compound & theory & remark & result \\
\hline
gas-phase reaction Mo(OH)5 → Mo(OH)4 + OH & CCSD(T)//PBE0-D3(BJ) & not checked against measurements & bond dissociation enthalpy at 298 K 355.9 kJ/mol \\
gas-phase reaction Si(CH3)3(N(C(CH3)(NCH(CH3)2))(CH(CH3)2)) → Si(CH3)3(N(C(CH3)(N))(CH(CH3)2)) + CH3CHCH3 & a collision-limit estimate on ωB97M(2)//PBE0-D3(BJ) with Lindemann falloff & not checked against measurements & log10 of an upper bound on the rate constant in s⁻¹ (300 °C, in 100 Pa of N2) -8.5 \\